Y3Sc2AlN6 (space group C2/m)
functional: r²SCAN
shortest distance between two atoms: 2.229 Å

(100) SrLaSi₄ surface (space group I4̄m2), 8.7 Å slab
functional: r²SCAN
work function: 3.31 eV

SiS2 (space group Pna21)
functional: GW (G0W0 from r²SCAN)
calculated band gap: 4.72 eV

ScWF₆ (space group Fm3̄m), neutral interstitial Li atom, periodic cell with 32 atoms
functional: r²SCAN
largest shift of a host atom: 0.131 Å

MgMnAu2 (space group P4/mmm)
functional: HSE
remark: doubtful: it includes the strain energy of another functional's geometry
formation energy: -0.46 eV/atom

Mg₂PtSn (space group P6₃/mmc)
functional: AM05
volume: 19.6 Å³/atom

Cu₄P₃Se₄ (space group P1̄), As replacing P (site 2 of 3), substitution level 1/12
functional: r²SCAN
calculated widest gap near the Fermi level: 1.043 eV
calculated gap between filled and empty levels: 1.043 eV

Hf₂AlN (space group R3̄m)
functional: SevenNet-0 (machine-learned potential)
volume: 15.9 Å³/atom

(110) beta-PbO₂ surface, 3.5 Å slab
functional: optB88-vdW
work function: 6.66 eV

Ag2Ga2SSe3 (space group C2)
functional: HSE
median energy of the optical transitions: 6.123 eV

Ba2Pt6GaGe (space group R-3m), neutral Ba vacancy, 30-atom cell, from the pure elements
functional: HSE
remark: doubtful: it includes the strain energy of another functional's geometry
formation energy: 4.02 eV

CrAu8Ag2 (space group P-1), (001) surface, 7.6 Å film
functional: r²SCAN
remark: not the ground state
mean distance to the nearest neighbour: 2.775 Å
distance between the film's outermost nuclei: 6.496 Å
shortest distance between two atoms: 2.738 Å

(100) Ga₂AlAs₃ surface (space group C2), 12.0 Å slab
functional: GGA-PBEsol
electron affinity: 4.19 eV

Ta2Ga2O2BrCl7 (space group P1)
functional: r²SCAN+rVV10
remark: doubtful
electron effective mass: 1.07 m_e

NbPt6Ni2 (space group C2/m), (100) surface, 11.0 Å film
functional: HSE
work function: 5.14 eV

MoSi2-type Au2Al (space group I4/mmm), (101) surface, 6.2 Å film
functional: vdW-DF
density of states within about 0.2 eV of the Fermi level: 0.350 states/eV per atom